Simulation summary

Formula & Symmetry & Functional & Separation of the n-type and p-type Fermi-level pinning energies [eV] \\
\hline
cesium dichloroiodate (CsICl₂) & #166 & derived from HSE06, and from the study of doping limits (r2SCAN+rVV10, against HSE06's band edges) & 2.05 \\